compound, space group, case, theory, surface energy [J/m2]
MnCo2Ga8, Cmmm, (310) surface, r2SCAN meta-GGA, 1.07